[r²SCAN] BPPt6Sr2 (space group R-3m): incompressibility = 142 GPa
[r²SCAN] Co3YZn2 (space group P6/mmm): incompressibility = 127 GPa
[r²SCAN] Ca4Zn3Ga5 (space group Pm): incompressibility = 56 GPa
[r²SCAN] Ge3Ti2 (space group Cmce): incompressibility = 117 GPa